| Compound | Space group | Case | Method | Result |
|---|---|---|---|---|
| CaAg$_2$Ge$_2$ | I4/mmm | in the unit cell of CaNi$_2$Ge$_2$ | r²SCAN | resistivity times mean free path, ρλ (along c) 10.89 10⁻¹⁶ Ω m² |
| La$_2$Pt | I4/mcm | in the unit cell of La$_2$Ni | GGA-PBEsol | resistivity times mean free path, ρλ (along c) 11.31 10⁻¹⁶ Ω m² |
| LaYSbN$_2$ | I4mm | - | r²SCAN | resistivity times mean free path, ρλ (along c) 40.04 10⁻¹⁶ Ω m² |
| CaPtLi$_2$ | P4/mmm | - | r²SCAN | resistivity times mean free path, ρλ (along c) 12.99 10⁻¹⁶ Ω m² |
| BaZnAgGe$_2$ | I-4m2 | - | r²SCAN | resistivity times mean free path, ρλ (along c) 20.96 10⁻¹⁶ Ω m² |
| BaInAlGe$_2$ | P3m1 | - | GGA-PBEsol | resistivity times mean free path, ρλ (along c) 112.3 10⁻¹⁶ Ω m²; Poisson's ratio (Hill average) 0.285; longitudinal speed of sound in a polycrystal 3.943 km/s; transverse speed of sound in a polycrystal 2.162 km/s; elastic Debye temperature 242.2 K |
| ZrNi$_2$P$_2$ | P-3m1 | - | r²SCAN | resistivity times mean free path, ρλ (along c) 7.796 10⁻¹⁶ Ω m² |
| YPd$_2$B$_2$C | I4/mmm | - | GGA-PBEsol | resistivity times mean free path, ρλ (along c) 9.738 10⁻¹⁶ Ω m² |
| SrMgAuGa | R3m | - | r²SCAN | resistivity times mean free path, ρλ (along c) 31.91 10⁻¹⁶ Ω m² |
| ScZrRh$_2$ | P4/mmm | - | GGA-PBEsol | resistivity times mean free path, ρλ (along c) 8.134 10⁻¹⁶ Ω m² |
| Nb$_2$Cu | P4/nmm | - | GGA-PBEsol | resistivity times mean free path, ρλ (along c) 14.71 10⁻¹⁶ Ω m² |
| WIrCu | P4/nmm | on the lattice of RuIrCu | r²SCAN | resistivity times mean free path, ρλ (along c) 15.18 10⁻¹⁶ Ω m² |